First-principles data

Q: What does GGA-PBEsol give for orthorhombic BaSi2 [Pnma] (+0.8% biaxial strain in the (010) plane)?
A: The energy relative to the unstrained structure is 0.692 meV atom⁻¹ and the half-trace of the in-plane stress tensor (compression negative) is 0.491 GPa.

Task: estimate the PET-OMat-S (machine-learned potential) result for ordered Mg0.5Zn0.5S [I-42d, No. 122] (uniaxial ε_[110] = +3%, ε⊥ = 0).
Answer: energy relative to the unstrained structure 5.866 meV atom⁻¹ and uniaxial normal stress (compression negative) 2.842 GPa

Q: What does r²SCAN give for LiGaSeS [I212121, No. 24] (-1.5% (001) biaxial strain)?
A: The energy relative to the unstrained structure is 1.385 meV atom⁻¹ and the half-trace of the in-plane stress tensor (compression negative) is -0.702 GPa.

Q: What does rev-vdW-DF2 give for BaTiNb2O8 [P-3m1, No. 164] (+3% uniaxial strain parallel to [11-20])?
A: The energy relative to the unstrained structure is 3.746 meV atom⁻¹ and the uniaxial normal stress (compression negative) is 2.423 GPa.

Task: estimate the r²SCAN+D3(BJ) result for SrPtTeO6 [P312, No. 149] ((0001) biaxial strain, ε∥ = -4.5%, ε⊥ = 0).
Answer: energy relative to the unstrained structure 68.77 meV atom⁻¹ and half-trace of the in-plane stress tensor (compression negative) -19.00 GPa

Task: estimate the DFT-LDA result for LT-TiPtGe (+1% uniaxial strain parallel to [001]).
Answer: energy relative to the unstrained structure 0.611 meV atom⁻¹ and uniaxial normal stress (compression negative) 1.159 GPa

Q: What does MACE-MPA-0 (machine-learned potential) give for Mn2Co3Al [Cmmm, No. 65] ((100) biaxial strain, ε∥ = +2.25%, ε⊥ = 0)?
A: The energy relative to the unstrained structure is 14.19 meV atom⁻¹ and the half-trace of the in-plane stress tensor (compression negative) is 8.148 GPa.

Task: estimate the GFN1-xTB (tight binding) result for GeSi2 [I-4m2, No. 119] (+1.2% uniaxial strain parallel to [001]).
Answer: energy relative to the unstrained structure 0.836 meV atom⁻¹ and uniaxial normal stress (compression negative) 0.988 GPa

Task: estimate the PET-OMAD-S (machine-learned potential) result for Nb2Co [I4/mcm] (-3% biaxial strain in the (110) plane).
Answer: energy relative to the unstrained structure 13.65 meV atom⁻¹ and half-trace of the in-plane stress tensor (compression negative) -5.565 GPa

Task: estimate the PET-OMat-S (machine-learned potential) result for Cd3Zn3S2Se4 [P3m1, No. 156] (uniaxial ε_[1-100] = +1.6%, ε⊥ = 0).
Answer: energy relative to the unstrained structure 1.543 meV atom⁻¹ and uniaxial normal stress (compression negative) 1.189 GPa

Task: estimate the GGA-PBEsol result for Cd5SSeTe3 [R3m, No. 160] (uniaxial ε_[0001] = +1.6%, ε⊥ = 0).
Answer: energy relative to the unstrained structure 1.837 meV atom⁻¹ and uniaxial normal stress (compression negative) 1.179 GPa

Task: estimate the GFN1-xTB (tight binding) result for zinc-blende BeSe [F-43m, No. 216] (+2.4% (111) biaxial strain).
Answer: energy relative to the unstrained structure 13.04 meV atom⁻¹ and half-trace of the in-plane stress tensor (compression negative) 4.883 GPa

Q: What does r²SCAN give for Sr2SiF8 [C2/m, No. 12] (+3% uniaxial strain parallel to [001])?
A: The energy relative to the unstrained structure is 4.268 meV atom⁻¹ and the uniaxial normal stress (compression negative) is 3.142 GPa.

Q: What does DFT-LDA give for YScV2O8 [I-4] (-0.75% biaxial strain in the (001) plane)?
A: The energy relative to the unstrained structure is 1.262 meV atom⁻¹ and the half-trace of the in-plane stress tensor (compression negative) is -2.580 GPa.

Task: estimate the GGA-PBEsol result for In5AlAs2Sb4 [P3m1, No. 156] ((0001) biaxial strain, ε∥ = +2%, ε⊥ = 0).
Answer: energy relative to the unstrained structure 8.399 meV atom⁻¹ and half-trace of the in-plane stress tensor (compression negative) 2.044 GPa

Q: What does LAK give for InAlSb2 [P-4m2] (-1.6% biaxial strain in the (001) plane)?
A: The energy relative to the unstrained structure is 5.332 meV atom⁻¹ and the half-trace of the in-plane stress tensor (compression negative) is -1.282 GPa.

Q: What does MACE-MPA-0+D3(BJ) (machine-learned potential) give for alpha-Ge3N4 (-2.4% uniaxial strain parallel to [11-20])?
A: The energy relative to the unstrained structure is 4.580 meV atom⁻¹ and the uniaxial normal stress (compression negative) is -4.824 GPa.

Q: What does r²SCAN give for GaAl2As3 [I-4m2] (+2.4% biaxial strain in the (110) plane, other dimensions held)?
A: The energy relative to the unstrained structure is 13.22 meV atom⁻¹ and the half-trace of the in-plane stress tensor (compression negative) is 3.709 GPa.

Task: estimate the GGA-PBEsol result for Cs2P2SO5 [Imm2, No. 44] ((001) biaxial strain, ε∥ = +2%, ε⊥ = 0).
Answer: energy relative to the unstrained structure 1.845 meV atom⁻¹ and half-trace of the in-plane stress tensor (compression negative) 0.601 GPa

Q: What does GGA-PBEsol give for Pb4Se2STe [Cm] (+2% uniaxial strain along [001], other dimensions held)?
A: The energy relative to the unstrained structure is 2.966 meV atom⁻¹ and the uniaxial normal stress (compression negative) is 1.617 GPa.

Q: What does GGA-PBEsol give for Cs2SeI4 [I4/mmm, No. 139] (-1.5% (001) biaxial strain)?
A: The energy relative to the unstrained structure is 0.941 meV atom⁻¹ and the half-trace of the in-plane stress tensor (compression negative) is -0.214 GPa.

Task: estimate the r²SCAN result for rock-salt ZnO [Fm-3m, No. 225] (+1.5% uniaxial strain parallel to [001]).
Answer: energy relative to the unstrained structure 0.899 meV atom⁻¹ and uniaxial normal stress (compression negative) 1.933 GPa

Task: estimate the r²SCAN result for VBiO5 [C2/c, No. 15] (-0.75% (001) biaxial strain).
Answer: energy relative to the unstrained structure 0.466 meV atom⁻¹ and half-trace of the in-plane stress tensor (compression negative) -0.633 GPa

Task: estimate the r²SCAN result for cubic BAs [F-43m, No. 216] (-1% uniaxial strain parallel to [001]).
Answer: energy relative to the unstrained structure 1.161 meV atom⁻¹ and uniaxial normal stress (compression negative) -2.639 GPa

Task: estimate the r²SCAN result for Ba4Ge3O10 [I4/mmm] (+1.5% uniaxial strain along [110], other dimensions held).
Answer: energy relative to the unstrained structure 2.606 meV atom⁻¹ and uniaxial normal stress (compression negative) 4.148 GPa

Q: What does DFT-LDA give for cubic CaSiO3 perovskite [Pm-3m] (+1% uniaxial strain along [001])?
A: The energy relative to the unstrained structure is 0.837 meV atom⁻¹ and the uniaxial normal stress (compression negative) is 3.005 GPa.

Q: What does r²SCAN give for Lu2BiAsO8 [C2, No. 5] (-2.4% (001) biaxial strain)?
A: The energy relative to the unstrained structure is 11.84 meV atom⁻¹ and the half-trace of the in-plane stress tensor (compression negative) is -6.804 GPa.

Task: estimate the GGA-PBEsol result for WZ InAs (+1% uniaxial strain parallel to [11-20]).
Answer: energy relative to the unstrained structure 0.486 meV atom⁻¹ and uniaxial normal stress (compression negative) 0.679 GPa

Q: What does GGA-PBEsol give for Li2Tl2STe3 [C2, No. 5] (+0.5% (001) biaxial strain)?
A: The energy relative to the unstrained structure is 0.180 meV atom⁻¹ and the half-trace of the in-plane stress tensor (compression negative) is 0.189 GPa.

Task: estimate the HISS result for Cu3AsS4 [P-43m] (+2% uniaxial strain along [110]).
Answer: energy relative to the unstrained structure 2.087 meV atom⁻¹ and uniaxial normal stress (compression negative) 1.821 GPa

Task: estimate the r²SCAN result for GeSi5C5Sn [P3m1, No. 156] ((0001) biaxial strain, ε∥ = +1.6%, ε⊥ = 0) (remark: doubtful).
Answer: energy relative to the unstrained structure 8.348 meV atom⁻¹

Q: What does GGA-PBEsol give for rhombohedral Al4C3 [R-3m, No. 166] (uniaxial ε_[11-20] = +3%, ε⊥ = 0)?
A: The energy relative to the unstrained structure is 9.748 meV atom⁻¹ and the uniaxial normal stress (compression negative) is 9.025 GPa.